Computed values

When the recoil ejection of F from the surface of HF-treated Si(111) (starting termination of one H per top Si, uptake of 0.9 HF per nm²) (kick along the outward normal to the F atom, which has 1 F-Si bond to the surface and is outermost, 1.15 nm² cell at 0 K, one trajectory after a recoil of 6.616 eV) is calculated with r2SCAN molecular dynamics, the height of the F atom above its initial position at 6.88 fs is 0.53 Å, the height of the F atom above its initial position at 15.16 fs is 1.06 Å, the height of the F atom above its initial position at 24.16 fs is 1.52 Å, the height of the F atom above its initial position at 36.16 fs is 2.02 Å, the height of the F atom above its initial position at 51.16 fs is 2.54 Å and the height of the F atom above its initial position at 67.66 fs is 3.03 Å.